PET-MAD-S 1.6 (machine-learned potential) gives wurtzite MgSe [P63mc] an average volume per atom of 26.4 Å³/atom.

PBE gives B2 CoGa (uniaxially strained by -3.6% along [110], zero transverse strain) (remark: without LO-TO splitting) an ω$_{max}$(Γ) of 270 cm⁻¹.